Compound	Space group	Functional	Result
SrCd3	Cmcm	r²SCAN	ΔE_f -0.3 eV atom⁻¹
Ni2TiTe2	P-3m1	GGA-PBE	calculated density 6.38 g/cc; energy above the convex hull of competing phases 5 meV atom⁻¹; atomization energy per atom 4.39 eV atom⁻¹; DOS(E_F) 0.46 per eV per atom
Li3Si2	R-3m	r2SCAN+rVV10	calculated density 1.77 g/cc; atomization energy per atom 2.97 eV atom⁻¹; DOS(E_F) 0.293 per eV per atom
CoAs2O6	P-31m	derived from harmonic phonons (r2SCAN+U, with PBE+U's Born charges)	r2SCAN+U lattice heat capacity per unit volume at 298 K in the harmonic approximation 2.84 MJ/(m³·K)